Calculated properties

β-phase Si₃N₄ (0001) surface functionalized with NH₂ at 6.0 groups/nm² and NH at 6.0 groups/nm², etch step (*N)2(*NH)Si(CF3) + HF(g) + H2O(g) → (*N)2SiF(CF3) + *NH2 + H2O(g) (HF breaking the Si-N back bond (to *NH), with H2O as the proton's relay), supercell cross-section 1.50 nm² | r2SCAN+rVV10 (remark: not checked against measurements; a proton is already shared or passed in the adsorbed state) | energy of co-adsorption of both molecules prior to reaction (exothermic negative): -1.48 eV
α-cristobalite SiO2(101) with 4.9 Si-H per nm², etch step (*O)3SiH + HF(g) + H2O(g) → (*O)2SiHF + *OH + H2O(g) (HF breaking the Si-O back bond, with H2O as the proton's relay), 1.63 nm² cell | HSE06-D3(BJ)//r2SCAN+rVV10 with a CCSD(T) cluster correction (remark: not checked against measurements) | energy of co-adsorption of both molecules prior to reaction (exothermic negative): -0.69 eV | ΣE(isolated products) − ΣE(isolated reactants): 0.14 eV | energy of the adsorbed products relative to the separated reactants: -0.30 eV
(111) surface of germanium with every outermost atom terminated by a single hydrogen atom, etch step (*Ge)SiHF2 + HF(g) + H2O(g) → *GeH + H2O(g) + SiHF3(g) (HF breaking the last Si-Ge back bond, with H2O as the proton's relay), supercell cross-section 1.25 nm² | rev-vdW-DF2//r2SCAN+rVV10 (remark: not checked against measurements) | energy of co-adsorption of both molecules prior to reaction (exothermic negative): -0.74 eV
(110) surface of silicon with every outermost atom terminated by a single hydrogen atom, etch step (*Si)(*SiH)Si(OH)2 + H2O(g) + NH3(g) → (*SiH)Si(OH)3 + *SiH + NH3(g) (H2O breaking the Si-Si back bond, with NH3 as the proton's relay; once the site has reacted with 1 H2O), supercell cross-section 1.25 nm² | RPBE//r2SCAN+rVV10 (remark: not checked against measurements) | energy of co-adsorption of both molecules prior to reaction (exothermic negative): -0.44 eV | ΣE(isolated products) − ΣE(isolated reactants): -1.47 eV | overall reaction energy at the best site identified (reactants and products both separated): -1.52 eV | energy of the adsorbed products relative to the separated reactants: -1.18 eV | desorption energy of the gas-phase product: -0.29 eV
zb-ZnS(110) with 1 ML H₂S (one per top Zn), a third of the H₂S dissociated to SH + H, etch step *Zn + *SH + HCl(g) + H2O(g) → *Zn-Cl + H2O(g) + H2S(g) (HCl turning SH into H2S, with H2O as the proton's relay), 1.22 nm^2 surface supercell | RPBE//r2SCAN+rVV10 (remark: not checked against measurements; the reference surface relaxed to a lower form) | E_ads of both molecules together before reaction (negative if bound): -0.13 eV | energy change of reaction, separated reactants to products after desorption: -0.47 eV | ΔE (separated reactants → separated products, best site): -0.45 eV | reaction energy before product desorption, relative to the separated reactants: 0.32 eV